We ran a mean-field microkinetic model on optB88-vdW//rev-vdW-DF2 (worse than guessing on published processes) on thermal ALD of CoSi2 on Co/Si-terminated CoSi2(110) from CoCl2, then SiH3N(CH3)2 (doses: 10 Pa for 2 s then 100 Pa for 10 s, with 5 s purges) (remark: this model missed its lab check; growth may be false or begin too cold, as the functionals may put it too far downhill; growth from the precursor alone may be false; some by-products' volatility is assumed; saturation is unsure, as dense layers rebuild the surface; self-limited growth, with solid C favoured; the amount may depend on the film's assumed reach) and found that its net growth per cycle (GPC) of Co at 300 °C is 26 atoms/nm² and its net growth per cycle (GPC) of Si at 300 °C is 37 atoms/nm².

We ran PBEsol ΔSCF on r²SCAN+rVV10 geometries on a Ti atom (in C6H15O3Ti; bonded to 3 O, and to 3 O of the surface) of the adsorbed product of the step O-Ti(OiPr)3* + H2O → O-Ti(OH)(OiPr)2* + iPrOH (earlier: Ti(OiPr)4 binds at O-H and loses OiPr as iPrOH) on amorphous Ta2O5 bearing 4.7 OH groups per square nanometer (0.79 nm⁻² coverage) (remark: not checked against measurements; one small patch, and a learned potential made the glass; the surface is metastable, as it has a lower form; the product may have lower forms; less sure for a transition metal in a compound) and found that its core-level Ti 2p3/2 binding-energy shift (relative to Ti bonded to 4 O in gaseous Ti(OiPr)4) is -0.14 eV.

When a Ga atom (bonded to 4 O; 3.57 Å from the defect) at interstitial H (charge -1; as a hydroxyl; nearest metals Ga at 2.4 Å, Ga at 2.5 Å, In at 2.6 Å, Ga at 3.0 Å and Ga at 3.1 Å) in amorphous In-Ga oxide (In:Ga = 1:5) is calculated with HSE06 on r²SCAN geometries (remark: such values missed their lab check; a learned potential made the glass; metals trap two of the electrons, and in HSE06 such forms are almost never as stable as charge +1), the ⁷¹Ga quadrupolar coupling constant C_Q is -17.9 MHz.

We ran DFT-r2SCAN on nickel germanide (space group Pnma) (MnP structure with b < a < c, sheared on the (010) plane in the [100] direction, remaining stresses relaxed to zero) and found that its strain normal to the shear plane at 1.4% shear strain is 0.0 %, its strain normal to the shear plane at 3.5% shear strain is 0.2 %, its strain normal to the shear plane at 7% shear strain is 0.9 %, its strain normal to the shear plane at 10.5% shear strain is 2.1 %, its strain normal to the shear plane at 14% shear strain is 3.8 % and its strain normal to the shear plane at 17.5% shear strain is 6.1 %.

We ran DFT-PBEsol on Ga/P co-substituted Pca2₁ Hf0.5Zr0.5O2 (Ga on 6.25% of cation sites, P on 6.25% of cation sites) (fully relaxed, single Hf14Zr14Ga2P2O64 SQS) (remark: not checked against measurements) and found that its B_VRH is 181 GPa and its G_VRH is 81 GPa.

We ran harmonic transition-state theory on RPBE//rev-vdW-DF2 on bond scission in HCOOH* to give HCO* and OH* on Mo(110) with a pre-existing (CH3)3CN adlayer of density 1.7 nm⁻² (1.75 nm² surface supercell) (remark: any barrier to entering the layer is left out) and found that its log10 of the reactive sticking coefficient at 300 °C, neglecting site blocking by the layer is -1.3.

When an N dangling bond (backed by two Si) with added F near the interface of Si3N4 on the polar faces of Al0.25Ga0.75N (Al0.25Ga0.75N(000-1)/a-Si3N4, N face, interface 2, distance 4.6 Å into a-Si3N4) is calculated with HISS (remark: one site in one model; the site was built around H, so may be tight; a lower structure may be missing; a nearby site is lower; a lower state of another sort isn't counted; not checked against measurements), the binding energy of F relative to a free F atom (positive if bound), charge state 0 before and after binding is 2.37 eV.

When substitutional Os on the Ti site (OsTi) in rutile titania (space group P4_2/mnm) (total spin moment of 3 μB in the +1 charge state and 2 μB in the 0 charge state) is calculated with DFT-r2SCAN (remark: depends on the cell's size; the host also self-traps holes; such values missed their lab check), the emission FWHM at 0 K for hole capture in charge state 0 is 0.50 eV.

We ran DFT-r2SCAN on interstitial Cd diffusion in rhodium silicide (space group Pnma) (cell setting with b < a < c) and found that its Bader charge of Cd in the lowest-energy configuration is 0.42 e, its Cd magnetic moment in the lowest-energy configuration is 0 Bohr magnetons, its defect-induced volume change upon relaxation, lowest-energy state is 26.7 Å^3, its closest Cd-Si contact in the lowest-energy structure is 2.55 Å and its closest Cd-Rh contact in the lowest-energy structure is 2.66 Å.

When Ga on Be's site in wurtzite BeO (space group P63mc) (charge -1) is calculated with DFT-PBEsol, the on-site IFC of Ga (softest axis) is 11.2 eV/Å², the middle eigenvalue of the on-site force-constant matrix of Ga is 11.2 eV/Å² and the on-site force constant of Ga along the stiffest direction is 13.5 eV/Å².

We ran harmonic transition-state theory on rev-vdW-DF2 on dissociation of adsorbed Al(iPr-amd)Cl2 into adsorbed AlCl2 and adsorbed iPr-amd on Al-terminated NiAl(100) (iPr-amd: N,N'-diisopropylacetamidinate) (remark: this method missed its lab check on barriers; the barrier may be far too high, as the path may not begin at the reactant's lowest pose) and found that its log₁₀ of the forward rate constant kf (s⁻¹) at 200 °C is 7.5, its log₁₀ of the forward rate constant kf (s⁻¹) at 300 °C is 8.6, its log₁₀ of the forward rate constant kf (s⁻¹) at 400 °C is 9.3, its log10 of the reverse reaction rate per site in s⁻¹ at unit coverages and 300 °C is 5.6 and its log10 of the reaction probability per incident gas molecule at 300 °C is 0.0.

We ran ωB97M-V/SMD//B3LYP-D4 on the aqueous cleavage of the Si-N bond of Si(OH)3-NHSi(NH2)3 (a cluster model of silicon nitride) by HF with H3O⁺ (3 further explicit waters, etchant at 1 mol/L, its parts already together, associative path) (remark: this method missed its lab check; ωB97M-V's Si-N barriers are far below those from measured etch rates) and found that its contribution of the gas-phase electronic energy to Δ‡G at T = 25 °C is -59.3 kJ/mol, its solvation part of ΔG_act (continuum model, T = 25 °C) is 96.0 kJ/mol, its ΔZPE‡ at 25 °C is -6.2 kJ/mol, its thermal enthalpy correction to ΔG‡ (excluding ZPE) at 25 °C is -2.7 kJ/mol and its contribution of the entropy of activation to ΔG‡ at 25 °C (−TΔS‡) is 7.0 kJ/mol.